Compound, Space group, Case, Theory, Calculated band gap Eg [eV]
orthorhombic ZrAuAl2, #63, "(010) surface plane, film thickness 15.3 Å", HISS, 0.0